crystal & space group & system & method & remark & defect formation enthalpy ΔH$_f$ [eV] \\
\hline
MgZr6Sn & P-6m2 & neutral Sn interstitial, 24-atom cell, from the pure elements & PBEsol & - & 2.53 \\
RuPdGa$_2$ & Fm-3m, cubic & neutral palladium on the gallium site, 32-atom cell, from the pure elements & HSE06 & doubtful: it includes the strain energy of another functional's geometry & 0.33 \\
LaAu$_9$Zn$_3$ & P-1, triclinic & neutral lanthanum on the gold site (12-fold site), 26-atom cell, from the pure elements & SG4 & doubtful: it includes the strain energy of another functional's geometry & -0.49 \\
In$_4$Al$_2$P$_3$As$_3$ & R3, rhombohedral & neutral phosphorus on the arsenic site (site 2 of 3), 24-atom cell, from the pure elements & r²SCAN & - & -0.08 \\